[HISS] O vacancy near the amorphous SiO2/β-Ga2O3(-201) interface, 2.9 Å into the β-Ga2O3 from interface 1, at a site bonded to 4 Ga (remark: one site in one model; a metastable level in HSE06; not converged with the cell's size; the same calculation in HSE06 missed its lab check): thermodynamic transition level ε(+2/+1) relative to the β-Ga2O3 VBM = 4.17 eV, thermodynamic transition level ε(-1/-2) relative to the β-Ga2O3 VBM = 3.88 eV
[r2SCAN meta-GGA] 4H-SiC (P6_3mc), antisite carbon on the silicon sublattice adjacent to a phosphorus-for-silicon substitution (CSi–PSi), on the quasi-cubic site of Si and the quasi-cubic site of Si, net spin 0 μB at charge +1 and 1 μB at charge 0 (remark: one charge is never the lowest (negative U); from an extrapolated curve; such barriers missed their lab check, and real ones can be far lower): classical electron capture barrier at charge +1 from the configuration coordinate diagram = 0.29 eV, ΔE_b for e⁻ capture (Marcus), initial charge state +1 = 0.19 eV, E_b (Marcus), hole capture, q = 0 = 0.50 eV
[r2SCAN meta-GGA] OsSi (Pm-3m), unsupported Ø 0.44 nm nanowire with [111] axial orientation, made, 6 atoms per repeat, as Os3Si3: N_broken/N_bulk for bonds no longer than 3.05 Å in the ideal cut = 57 %, share of atoms with fewer nearest neighbours than in the bulk (ideal cut) = 100 %
[r2SCAN meta-GGA] single interstitial B atom in a-WSi2, relaxed from the largest voids, mean over sites (remark: this method missed its lab check; a learned potential made the glass; other atoms move most in some hops; single hops understate the barrier to diffusion): lowest single-hop migration barrier = 0.92 eV, insertion energy at the transition state of the easiest hop, with respect to bulk B = 1.43 eV